compound	space group	case	functional	result
Ni₂PdGe₂ (010)	Pm	12.9 Å thick film	r²SCAN	density of states within about 0.2 eV of the Fermi level 0.465 states/eV per atom
SnZrGeSiO₈	Pm	-	r²SCAN	hole mass (harmonic mean over directions) 1.581 m_e; highest zone-centre vibration of the computed cell 865.6 cm⁻¹
Fe₂Ge	-	(101̄0)-oriented slab, thickness ~11 Å, Pt replacing the outermost Fe atoms	SCAN+rVV10	net magnetic moment 1.36 μB/atom
AlSiSe	C2/m	-	rev-vdW-DF2	bulk modulus 38 GPa